Computed values

formula & space group & theory & remark & energy relative to the composition-weighted average of AlSnS2 and AlSnSe2 in their I4/mcm forms [meV/atom] \\
\hline
AlSnSeS & Ima2 & revTPSS & doubtful: it includes the strain energy of another functional's geometry & -0.638 \\